Calculated properties

According to DFT (PBEsol), Zr2AgAl [#123] has a Debye temperature from elastic wave velocities of 335.9 K.
According to r2SCAN meta-GGA, Pt2SiGe3 [#224] has a calculated density of 9.977 g/cm3, a ⟨d_NN⟩ of 2.581 Å, a cell length a of 5.960 Å, an average bond length from Si to its 4 closest atoms of 2.581 Å and an average bond length from Ge to its 4 closest atoms of 2.581 Å.
At the DFT (PBEsol) level, Cs2PbClBr5 [#107] shows a G_Hill of 5.80 GPa, a modulus of elasticity (Hill average) of 14.82 GPa, a single-crystal elastic constant C11 of 20.57 GPa, a single-crystal elastic constant C12 of 4.99 GPa and a single-crystal elastic constant C13 of 8.26 GPa.
At the HSE06 hybrid DFT level, GaAl3As2PSb [#8] shows a calculated band-gap energy of 1.22 eV.
At the r2SCAN meta-GGA level, Lu2CrO6 [#121] (remark: without LO-TO splitting) shows a top zone-centre optical mode of 981 cm^-1.
According to PET-OMat-S (machine-learned potential), Ti2Pt2TlSb [#122] (remark: without LO-TO splitting) has a top zone-centre optical mode of 252 cm^-1.
At the r2SCAN meta-GGA level, Rh2CuV [#225] (remark: without LO-TO splitting) shows a top zone-centre optical mode of 233 cm^-1.
At the DFT (PBEsol) level, TlAsS2 [R3m] (remark: without LO-TO splitting) shows a top zone-centre optical mode of 265 cm^-1.